First-principles data

ordered Sn0.5Ge0.5Se (Pmc2_1), (110) slab, Se-terminated, with Se and SnGe beneath / r²SCAN+rVV10 / computed surface gap 0.94 eV
rock-salt NdN, (311) slab, terminated by half a plane of Nd, with N beneath, from the bulk band edges / DFT (r2SCAN) (remark: 4f levels left out) / ionization potential 2.42 eV
ordered Ba0.75Sr0.25O (Cmmm), O vacancy, Wyckoff position 4i (0, 0.26, 0) / r²SCAN with HSE06 band edges (remark: further charges may be stable) / 300 K emission peak width (FWHM) for capture of a VBM hole by the +1 charge state 0.46 eV
V2Ni2O7 (P2_1/c), (001) slab, terminated by O (out of NiVO), with half a plane of O, NiV (out of NiVO) and O beneath, from the bulk band edges / r²SCAN+U / ionization potential 8.23 eV
perovskite SrHfS3 (Pnma), (010) surface, ending in S over Hf, from the bulk band edges / DFT (r2SCAN) / E_vac − E_CBM 4.81 eV
Na2PbI4 (Cmmm), Li on Pb's site / r²SCAN+rVV10 with HSE06 band edges (remark: further charges may be stable) / zero-phonon line energy E_ZPL for capture of an electron by the defect with charge 0 2.87 eV / relaxation energy for electron capture in charge state 0 1.06 eV / average phonon energy for electron capture in charge state 0 15 meV / lower bound to the Huang-Rhys S factor for electron capture at a centre in charge state 0 70.5 / classical NMP barrier (e⁻ capture, initial charge state 0) 0.78 eV / emission peak energy for radiative electron capture in charge state 0 1.82 eV
WBi2O6 (Aea2), neutral Bi vacancy, Bi-rich growth conditions / DFT (r2SCAN) / formation energy without structural relaxation 8.94 eV / change in net magnetic moment 1 Bohr magnetons
TiGe2 (P6_222), (10-10) slab, Ti-terminated, with 2 Ge beneath and, on the other side, terminated by 2 Ge, with Ge beneath / DFT (r2SCAN) / mean specific surface energy 1.47 J/m^2 / mean surface stress (f_xx + f_yy)/2 (tension positive) 0.6 N/m
ZnCd2Se3 (Imm2), Se interstitial / r²SCAN+rVV10 with HSE06 band edges / zero-phonon line energy E_ZPL for capture of an electron by the defect with charge +1 1.46 eV / relaxation energy for electron capture in charge state +1 0.48 eV / emission peak energy for radiative electron capture in charge state +1 0.98 eV / emission FWHM at 300 K for electron capture in charge state +1 0.37 eV
La6N3SeS2 (C2/m), (11-2) surface, ending in 3 La over N3SeS2 / DFT (r2SCAN) / WF 1.91 eV
GaNi2 (P6_3/mmc), (11-20) slab, GaNi2-terminated, with GaNi2 beneath / DFT (r2SCAN) / Ga surface-atom displacement along the outward normal, referenced to the slab center 0.15 angstrom
LaTe0.5Bi0.5 (Fm-3m), randomly substituted solid solution / r²SCAN+rVV10 / mixing energy -18.9 meV atom⁻¹ / mixing enthalpy interaction parameter -0.151 eV per shared site / calculated density 7.28 g/cm^3 / excess volume relative to Vegard's law 0.0 %
Zn3Ag2F8 (C2/m), self-trapped hole (STH) / DFT (r2SCAN) / trapping energy E_trap 1.35 eV / level energy relative to the VBM (E − E_VBM) 2.82 eV / energy cost of the lattice distortion 1.47 eV / barrier height for site-to-site hopping 0.43 eV
GaScSr2S5 (Cmc2_1), substitutional Li impurity at the Sr site, 4a (0, 0.12, 0) / DD-RSH-CAM / transition level ε(+1/−1) measured from the VBM 1.10 eV / transition level ε(+1/−1) measured down from the CBM 2.46 eV
luzonite-type Ga0.75Al0.25As, interstitial H atom / DD-RSH-CAM / transition level ε(+1/−1) measured from the VBM 1.02 eV / transition level ε(+1/−1) measured down from the CBM 0.82 eV
IrCa6Sr (C2/c), paired Ca-on-Sr and Sr-on-Ca antisites, charge: 0 / DFT (r2SCAN) / total energy change on exchanging the positions of two nearby atoms 0.07 eV
anatase TiO2, Mg-N pair (Mg_Ti–N_O) / DFT (r2SCAN) / E_bind for Mg_Ti[−2] + N_O[+4] -> (Mg_Ti–N_O)[+2] (isolated defects minus complex) 0.97 eV / E_bind for Mg_Ti[−2] + N_O[+2] -> (Mg_Ti–N_O)[0] (isolated defects minus complex) 0.58 eV / E_bind for Mg_Ti[−2] + N_O[−1] -> (Mg_Ti–N_O)[−3] (isolated defects minus complex) -0.54 eV
Al8O5(BO4)(BO3)3 (C2/m), (101) surface, ending in 2 O over O, half a plane of Al2O2B4, Al and 2 O, from the bulk band edges / DFT (r2SCAN) / E_vac − E_CBM 3.07 eV
ScZnAgF6 (P-31c), (10-10) slab, terminated by half a plane of Ag2F4, with ZnSc beneath, from the bulk band edges / hybrid DFT (HSE06) / ionization potential 7.79 eV
V0.5Mn0.5B2 (P6/mmm), randomly substituted solid solution / DFT (r2SCAN) / ΔE_f -0.52 eV per atom
BaSb2O6 (P-31m), substitutional F impurity at the O site, at the allowed chemical potentials that minimize its formation energy / r²SCAN with HSE06 band edges / defect formation energy of the +1 charge state for E_F at the valence band edge -2.40 eV / defect formation energy of the -1 charge state for E_F at the valence band edge 5.92 eV
Fe2LaGe2 (I4/mmm), (001) slab, terminated by half a plane of La, with Ge beneath / DFT (r2SCAN) / La surface-atom displacement along the outward normal, referenced to the slab center -0.24 angstrom
V0.75Fe0.25 (Im-3m), random alloy / DFT (r2SCAN) / mean atomic volume 12.7 Å^3/atom
Al3AuLa (I4mm), (101) slab, terminated by half a plane of La, with Al beneath / DFT (r2SCAN) / mean specific surface energy 1.44 J/m^2 / mean surface stress (f_xx + f_yy)/2 (tension positive) 1.1 N/m